Simulation summary

SrY₃Mg₄ intermetallic in No. 123
functional: PBEsol
density of states N(E) averaged over approximately EF ± 0.2 eV: 1.219 states/eV per atom
shear modulus (VRH average): 18.59 GPa
aggregate Young's modulus Y (VRH): 47.58 GPa
C11: 75.60 GPa
C12: 1.44 GPa
C13: 30.58 GPa